Simulation summary

MgFeTi4O10 (space group Amm2); r2SCAN+U; avg. on-site spring constant k of Mg: 170 N/m; avg. on-site spring constant k of Fe: 161 N/m; avg. on-site spring constant k of Ti: 362 N/m; avg. on-site spring constant k of O: 218 N/m
KNaReH9 (space group Pnma); r2SCAN meta-GGA; avg. on-site spring constant k of K: 31 N/m; avg. on-site spring constant k of Na: 31 N/m; avg. on-site spring constant k of Re: 1046 N/m; avg. on-site spring constant k of H: 104 N/m
Sr5Ag2O8 (space group I4/mmm); r2SCAN meta-GGA; avg. on-site spring constant k of Ag: 379 N/m; avg. on-site spring constant k of Sr: 114 N/m; avg. on-site spring constant k of O: 139 N/m
Ba2AlSbO6 (space group Fm-3m); r2SCAN meta-GGA; avg. on-site spring constant k of Ba: 164 N/m; avg. on-site spring constant k of Al: 179 N/m; avg. on-site spring constant k of Sb: 536 N/m; avg. on-site spring constant k of O: 177 N/m